{"formula": "potassium hexafluoroplatinate(IV)", "sg": "#164", "case": "substitutional O impurity at the F site, 5.56% O doping", "xc": "GGA-PBE", "total spin moment per cell [Bohr magnetons]": 1, "highest spin moment of any atom [Bohr magnetons]": 0.690}
{"formula": "CuAl", "sg": "#2", "case": "neutral Al vacancy (next to 3 Al and 8 Cu), cell size N_atoms = 30", "xc": "LAK", "DOS near EF (about ±0.4 eV) [states/eV per atom]": 0.232}